DFT results

Within PET-MAD-S 1.6 (machine-learned potential), Ag2AsCuSe4 (I-4, #82) (remark: without LO-TO splitting) is found to have a highest-frequency Γ mode without LO–TO splitting of 235 cm^-1.